compound, case, functional, remark, Cl 2p3/2 core-electron binding energy shift (ΔCEBE) relative to Cl bound to Al in an isolated Al₂Cl₆ molecule once the adsorbate-free substrate's work function is added [eV]
adsorbate-free Cu (111) facet, "Cl atom (in Al2Cl5; bonded to Al, and to Cu of the surface; one of 2 alike) of reacted Al2Cl6 (split into Al2Cl5 (on Cu) and Cl (on Cu)), surface concentration Γ = 1.14 nm⁻²", RPBE ΔSCF on r2SCAN+rVV10 geometries, not checked against measurements; other products may be lower, -2.91